First-principles data

[HSE06] DyBi2O4Cl (space group P4/mmm, no. 123) (remark: 4f levels left out): computed band gap = 2.4 eV
[r²SCAN] RaAu (space group Cmcm), (150) surface: E_surf = 0.4 J/m²